DFT results

Within r2SCAN with HSE06's shift, glassy Si34N29C28B9 (2.743 g/cc) (remark: a learned potential made the glass; this method failed a lab check: refractive index) is found to have a RI at 633 nm of 2.502.

Within r2SCAN with HSE06's shift, amorphous Ta60Hf22La18 oxide (remark: a learned potential made the glass) is found to have a theoretical optical gap E_opt from Tauc extrapolation of 4.88 eV and a RI at 633 nm of 2.084.

amorphous Si53Al35P12 oxide was studied in r2SCAN (remark: a learned potential made the glass), where its static dielectric constant equals 4.98.

Within r2SCAN, glassy (SiO2)0.75(B2O3)0.125(P2O5)0.125 (remark: a learned potential made the glass) is found to have a static dielectric constant of 3.90.

Within r2SCAN+rVV10, glassy (Ta2O5)0.258(HfO2)0.34(ZrO2)0.302(GeO2)0.101 (remark: a learned potential made the glass) is found to have a density of 7.292 g/cc, a modulus of elasticity in tension of 113 GPa, an average coordination number of the cations of 6.01, an average bond length d_avg of 2.042 Å and an energy of formation from the elements of -3.24 eV/atom.

glassy (Ta2O5)0.342(MgO)0.336(HfO2)0.322 was studied in r2SCAN (remark: a learned potential made the glass), where its static dielectric constant equals 18.3.

glassy Ge25As14Se61 (at.%) was studied in r2SCAN with HSE06's shift (remark: a learned potential made the glass; this method failed a lab check: Tauc gap, between like materials), where its theoretical optical gap E_opt from Tauc extrapolation equals 1.60 eV.

Within r2SCAN with HSE06's shift, glassy Sb30Te65Se5 (at.%) (remark: a learned potential made the glass) is found to have a RI at 1550 nm of 4.895.

amorphous Zr63Hf30Al7 oxide was studied in r2SCAN (remark: a learned potential made the glass), where its static dielectric constant equals 20.7.

Within r2SCAN, glassy C38H31Si31 (2.325 g/cc) (remark: a learned potential made the glass) is found to have a static dielectric constant of 8.08.

amorphous Si63Ca37 oxynitride with 48% N was studied in r2SCAN+rVV10 (remark: a learned potential made the glass), where its density equals 2.900 g/cc, its modulus of elasticity in tension equals 115 GPa, its average coordination number of the cations equals 4.78, its average bond length d_avg equals 2.057 Å and its energy of formation from the elements equals -2.22 eV/atom.

Within r2SCAN with HSE06's shift, glassy (Bi2O3)0.064(TeO2)0.936 (remark: a learned potential made the glass) is found to have a theoretical optical gap E_opt from Tauc extrapolation of 3.50 eV and a RI at 633 nm of 2.221.

glassy Hf0.79Al0.12Zr0.09O1.39N0.37 was studied in r2SCAN (remark: a learned potential made the glass), where its static dielectric constant equals 22.4.

Within r2SCAN, amorphous Hf79Zr21 oxide (remark: a learned potential made the glass) is found to have a static dielectric constant of 19.0.

amorphous Co82Zr18 was studied in r2SCAN (remark: a learned potential made the glass), where its density equals 8.361 g/cc, its mean coordination number equals 12.4, its average bond length d_avg equals 2.630 Å and its energy of formation from the elements equals -0.0193 eV/atom.

Within r2SCAN with HSE06's shift, glassy SnO2–In2O3 (83.7 mol% SnO2, 16.3 mol% In2O3) (remark: a learned potential made the glass) is found to have a RI at 633 nm of 2.103.

Within r2SCAN, glassy (TiO2)0.85(BaO)0.15 (remark: a learned potential made the glass) is found to have a static dielectric constant of 25.1.

Within r2SCAN+rVV10, glassy (Al2O3)0.94(Nb2O5)0.06 (remark: a learned potential made the glass) is found to have a density of 3.337 g/cc, a modulus of elasticity in tension of 159 GPa, an average coordination number of the cations of 4.69, an average bond length d_avg of 1.826 Å and an energy of formation from the elements of -3.19 eV/atom.

Within r2SCAN with HSE06's shift, glassy Ge26Si18Te19Se37 (at.%) (remark: a learned potential made the glass) is found to have a RI at 1550 nm of 3.018.

amorphous Ta77La23 oxide was studied in r2SCAN with HSE06's shift (remark: a learned potential made the glass), where its theoretical optical gap E_opt from Tauc extrapolation equals 4.78 eV and its RI at 633 nm equals 2.093.

amorphous B50Mg40Si10 oxide was studied in r2SCAN with HSE06's shift (remark: a learned potential made the glass), where its theoretical optical gap E_opt from Tauc extrapolation equals 6.62 eV and its RI at 633 nm equals 1.559.

Within r2SCAN with HSE06's shift, amorphous Al86La14 oxide (remark: a learned potential made the glass) is found to have a RI at 633 nm of 1.736.

glassy Ge5Si23Te72 (at.%) was studied in r2SCAN (remark: a learned potential made the glass), where its static dielectric constant equals 15.1.

Within r2SCAN+rVV10, glassy (SiO2)0.658(Al2O3)0.174(B2O3)0.168 (remark: a learned potential made the glass) is found to have a density of 2.281 g/cc, a modulus of elasticity in tension of 61.8 GPa, an average coordination number of the cations of 3.79, an average bond length d_avg of 1.610 Å and an energy of formation from the elements of -2.89 eV/atom.

amorphous Si89Y11 oxide was studied in r2SCAN (remark: a learned potential made the glass), where its static dielectric constant equals 5.14.

Within r2SCAN with HSE06's shift, amorphous Ge48Sb18Te21S13 (remark: a learned potential made the glass) is found to have a RI at 1550 nm of 4.663.

amorphous Zn46In27Sn27 oxide was studied in r2SCAN+rVV10 (remark: a learned potential made the glass), where its density equals 6.360 g/cc, its modulus of elasticity in tension equals 104 GPa, its average coordination number of the cations equals 5.06, its average bond length d_avg equals 2.063 Å and its energy of formation from the elements equals -1.69 eV/atom.

Within r2SCAN+rVV10, amorphous Si74N17O9 at 2.383 g/cm³ (remark: a learned potential made the glass) is found to have a modulus of elasticity in tension of 124 GPa, a mean coordination number of 3.62, an average bond length d_avg of 2.127 Å, an energy of formation from the elements of -0.462 eV/atom and a hydrostatic pressure P of -1.5 GPa.

glassy (SiO2)0.577(MgO)0.392(Al2O3)0.031 was studied in r2SCAN with HSE06's shift (remark: a learned potential made the glass), where its theoretical optical gap E_opt from Tauc extrapolation equals 6.04 eV and its RI at 633 nm equals 1.584.

glassy (TiO2)0.701(La2O3)0.299 was studied in r2SCAN with HSE06's shift (remark: a learned potential made the glass), where its theoretical optical gap E_opt from Tauc extrapolation equals 4.46 eV and its RI at 633 nm equals 2.171.

glassy Si0.73Sc0.27O1.01N0.57 was studied in HSE06 (remark: a learned potential made the glass), where its theoretical band gap Eg including band-tail states equals 4.48 eV.

glassy As39Te13Se48 (at.%) was studied in r2SCAN (remark: a learned potential made the glass), where its static dielectric constant equals 13.1.